DFT results

4H-silicon carbide, Sc(Si)–O(C) pair, 4H polytype, charge 0, spin 1/2, on the hexagonal site of C and the quasi-cubic site of Si, about C1 symmetry, nucleus: Si with 3 C at 1.86 to 1.87 Å, with the most spin | DD-PBE0 on HSE06 geometries (remark: the isotropic part lacks core polarization) | isotropic ²⁹Si hyperfine coupling a: -319 MHz | axial ²⁹Si hyperfine coupling b (A∥ = a + 2b): -58.1 MHz